DFT results

Q: What does HSE give for the (001) surface of CaPtH4 (Immm) (10.2 Å film)?
A: The film thickness (nucleus to nucleus) is 9.342 Å and the min. internuclear distance is 1.633 Å.

Task: estimate the optB86b-vdW result for substitutional Pd (12-fold site) in A15 elemental chromium (1/32 substitution).
Answer: density of states within about 0.4 eV of the Fermi energy 0.924 states/eV per atom